## hexagonal Fe₄PtNi in P6/mmm, hexagonal
GGA-PBEsol results
magnetic moment per atom: 1.4 Bohr magnetons per atom

## monoclinic HfTiVSe₆ in Cm, monoclinic, +3% uniaxial strain along [010], other dimensions held
HSE06+D3(BJ) results
magnetic moment per atom: 0.2 Bohr magnetons per atom

## triclinic C₈H₂₄N₆NiO₄ in P1̄, triclinic
HSE results
magnetic moment per atom: 0.0 Bohr magnetons per atom

## Ni in Fm-3m, +1.5% biaxial strain in the (110) plane
PBEsol+SOC results
magnetic moment per atom: 0.6 Bohr magnetons per atom
experiment: unstrained Ni (Fm-3m): saturation moment per atom 0.6 μB (bulk)

## trigonal Co₂NiO₃ in P3̄m1, trigonal
HSE results
remark: not the ground state
magnetic moment per atom: 1.3 Bohr magnetons per atom

## rhombohedral MnCuS₂ in R3̄m, rhombohedral
HSE results
magnetic moment per atom: 0.5 Bohr magnetons per atom

## tetragonal MnFe₂MgN in P4/mmm, tetragonal
GGA-PBEsol results
magnetic moment per atom: 0.8 Bohr magnetons per atom

## tetragonal FeCo₄In₅ in P4/mmm, tetragonal
optPBE-vdW results
magnetic moment per atom: 0.3 Bohr magnetons per atom

## tetragonal MnNi₂Al₅ in I4/mmm, tetragonal
SOGGA results
magnetic moment per atom: 0.3 Bohr magnetons per atom

## awaruite (Ni₃Fe), +4.5% biaxial strain in the (111) plane
PBEsol+SOC results
magnetic moment per atom: 1.2 Bohr magnetons per atom
experiment: unstrained Fe0.25Ni0.75 (Pm-3m): saturation moment per atom 1.22 μB (single crystal, 300 K, atomically ordered, volume magnetization)

## trigonal TiVS₂Se₂ in P3̄m1, trigonal, on the lattice of HfVS2Se2
rVV10+SOC results
magnetic moment per atom: 0.2 Bohr magnetons per atom

## Co4Pt5Cu in P4/mmm
HSE results
magnetic moment per atom: 1.0 Bohr magnetons per atom

## cubic ZrRuCo₄ in F4̄3m, cubic, +2% biaxial strain in the (001) plane
r²SCAN results
magnetic moment per atom: 1.3 Bohr magnetons per atom

## orthorhombic MgNi₂O₅ in Cmcm, orthorhombic, spins alternating (110) planes
vdW-DF results
magnetic moment per atom: 0.0 Bohr magnetons per atom

## Fe4O5 in Cmcm
GGA-PBEsol results
remark: not the ground state
magnetic moment per atom: 1.6 Bohr magnetons per atom

## rhombohedral Bi₂RuFeO₆ in R3̄m, rhombohedral
PBEsol+U results
magnetic moment per atom: 0.6 Bohr magnetons per atom